We ran HSE06 hybrid DFT on cubic BeSeO (P2₁3) (remark: doubtful: the cell and its end members may not have kept one structure) and found that its energy relative to the composition-weighted average of BeO₂ and BeSe₂ in their Pa-3 forms is 214.8 meV/atom.
When rhombohedral Be₄SeO₇ (R3) is calculated with r2SCAN meta-GGA (remark: doubtful: the cell and its end members may not have kept one structure), the energy relative to the composition-weighted average of BeO₂ and BeSe₂ in their Pa-3 forms is 105.8 meV/atom.